First-principles data

Ba2TiSnO6 (space group P4/mmm), at 8 GPa | HSE03 | calculated E_gap 4.24 eV
TiSiC₂ (space group P6₃mc), (0001) in-plane biaxial strain of -1.5% | PBEsol (remark: without LO-TO splitting) | highest Γ-point phonon frequency 813 cm^-1
In3As2Sb (space group Pm) | MACE-MPA-0+D3(BJ) (machine-learned potential) (remark: without LO-TO splitting) | highest Γ-point phonon frequency 217 cm^-1
Tm₃Fe₄Ge₄ (space group Immm) | PBE | E_f -0.50 eV per atom